First-principles data

## pristine (110) facet of Cu, ordered monolayer of the amine C4H11N (R-NH2 → RNH2*, R = butyl), 3.72 molecules per nm², 1 per cell
optB88-vdW on rev-vdW-DF2 geometries results
remark: this kind of calculation missed its lab check; such changes were mostly too negative; noisy by about 0.05 eV; a thicker slab binds a little more weakly
work function shift relative to the uncoated surface: -2.08 eV

## pristine (0001) facet of Re, ordered monolayer of the thiol C12H26S (R-SH → RS* + ½ H2, R = dodecyl), 4.36 molecules per nm², 2 per cell
rev-vdW-DF2 results
remark: this kind of calculation missed its lab check; such changes were mostly too negative
work function shift relative to the uncoated surface: -1.66 eV

## uncoated AlN(10$\bar{1}$0) substrate, ordered monolayer of the amine C4H11N (R-NH2 → RNH2*, R = butyl), 3.24 molecules per nm², 1 per cell
rev-vdW-DF2 results
remark: this kind of calculation missed its lab check; such changes were mostly too negative; protons moved, so the layer isn't quite the equation's product
Φ$_{coated}$ − Φ$_{uncoated}$ (step in E$_{vac}$ at zero band bending): -0.31 eV

## bare β-Ga2O3(010), ordered monolayer of the amine C8H19N (R-NH2 → RNH2*, R = octyl), 4.37 molecules per nm², 3 per cell
BEEF-vdW on rev-vdW-DF2 geometries results
remark: this kind of calculation missed its lab check; such changes were mostly too negative; includes a rearrangement of the surface
Φ$_{coated}$ − Φ$_{uncoated}$ (step in E$_{vac}$ at zero band bending): -2.52 eV

## bare WC(0001), ending in W, ordered monolayer of the phosphonic acid C12H27O3P (R-PO(OH)2 → RPO3H* + ½ H2, R = dodecyl), 4.55 molecules per nm², 1 per cell
BEEF-vdW on rev-vdW-DF2 geometries results
remark: this kind of calculation missed its lab check; such changes were mostly too negative
work function shift relative to the uncoated surface: -2.77 eV

## pristine (111) facet of Au, ordered monolayer of the alkyne C14H26 (R-C≡CH → RCC* + ½ H2, R = dodecyl), 5.49 molecules per nm², 2 per cell
optB88-vdW on rev-vdW-DF2 geometries results
remark: this kind of calculation missed its lab check; such changes were mostly too negative; noisy by about 0.05 eV; without the herringbone reconstruction
work function shift relative to the uncoated surface: -2.21 eV

## pristine (111) facet of Ag, ordered monolayer of the carboxylic acid C12H24O3 (R-COOH → RCOO* + ½ H2, R = 11-hydroxyundecyl), 3.97 molecules per nm², 2 per cell
r2SCAN+rVV10 on rev-vdW-DF2 geometries results
remark: this kind of calculation missed its lab check; such changes were mostly too negative
work function shift relative to the uncoated surface: -0.45 eV

## hydroxylated α-Al2O3(1-102), with 4.1 terminal OH and 4.1 bridging OH per nm², ordered monolayer of the silanetriol C6H8O3Si (O-H* + R-Si(OH)3 → O-Si(OH)2R* + H2O, R = phenyl), 4.11 molecules per nm², 2 per cell
BEEF-vdW on rev-vdW-DF2 geometries results
remark: this kind of calculation missed its lab check; such changes were mostly too negative; the silanes aren't cross-linked; protons moved, so the layer isn't quite the equation's product
Φ$_{coated}$ − Φ$_{uncoated}$ (step in E$_{vac}$ at zero band bending): -0.12 eV